Simulation summary

compound; space group; system; functional; share of the lattice thermal conductivity that is tunnelling between modes at 300 K by the Boltzmann equation in r2SCAN, with one element's mass changed [%]; share of the heat-carrying phonons' scattering that is by four-phonon collisions at 300 K by the Boltzmann equation in r2SCAN, with one element's mass changed [%]; free path beyond which half of the heat is carried at 300 K by the Boltzmann equation in r2SCAN, with one element's mass changed [nm]; lattice thermal conductivity along a at 300 K by the Boltzmann equation in r2SCAN, with one element's mass changed [W/(m K)]; lattice thermal conductivity along b at 300 K by the Boltzmann equation in r2SCAN, with one element's mass changed [W/(m K)]; lattice thermal conductivity along c at 300 K by the Boltzmann equation in r2SCAN, with one element's mass changed [W/(m K)]
CdMg3Te4; #215; temperature: 300, mass of: Cd, mass: 200.6; Boltzmann equation in r²SCAN+rVV10, with Cd's mass set to 200.6; 1.96; 19.3; 93.3; 4.81; 4.81; 4.81